DFT results

HSE06, on r2SCAN+rVV10's cells run on tetragonal Br₄Tl₂Zn [P4₂/mcm, no. 132] finished: HSE06 gap's slope with the logarithm of the volume = 4.73 eV, HSE06 gap's slope with pressure = -284.1 meV per GPa
r2SCAN run on tetragonal CoNiO₅SrY [P4mm, no. 99] finished: density = 5.75 g/cm³, cohesive energy = 5.62 eV/atom, states at Fermi level = 0.21 per eV per atom
r2SCAN run on monoclinic GeIr₄Si₃ [Pm, no. 6] finished: bulk modulus = 201 GPa
r2SCAN run on orthorhombic C₄Sc₃Tc [Immm, no. 71] finished: magnetic moment = 0.00 μB/atom